DFT results

Hf1 In1 Sc2(110) slab (P4/mmm, No. 123), 4.6 Å thick; HSE03+SOC; calculated VBM–CBM gap: 0.0 eV
Ga3AlPAs3 (P3m1), neutral Ga-on-P antisite, 32-atom cell, from the pure elements; LDA (remark: doubtful); formation energy E<sub>f</sub>: 2.0 eV
Cu3 Sb1 Te4 (Pmn2<sub>1</sub>, No. 31), substitutional bismuth on the antimony site, substitution level 1/4; r2SCAN; a: 8.565 angstrom; unit cell dimension b: 7.368 angstrom; c: 7.106 angstrom; average bond length at the dopant site (4 nearest neighbors): 2.972 angstrom; change in cell volume per atom: 0.650 %
Mg1 O4 Ti2 (R3m, No. 160), substitutional sulfur on the oxygen site (site 4 of 4), substitution level 1/16; BEEF-vdW; electronic density of states near the Fermi level (within about 0.4 eV): 0.526 states/eV per atom